Computed values

r2SCAN+D3(BJ) run on InCuTe2 (space group No. 115), 2D slab, number of layers: 2 finished: ionization potential (IP) = 4.64 eV